1. CoNiAs₂ (space group P3̄m1): DFT (PBEsol) N(E) within ~0.4 eV of E_F 0.687 states/eV per atom